Formula & Space group & Functional & Directional harmonic mean hole mass ⟨1/mh*⟩⁻¹ [m_0] & Isotropic shear modulus μ (Hill approximation) [GPa] & Aggregate Young's modulus Y (VRH) [GPa] & c11 [GPa] & c12 [GPa] \\
\hline
GaAl4Sb5 & I-4m2 & r2SCAN & 0.214 & 32.97 & 82.58 & 105.8 & 21.22 \\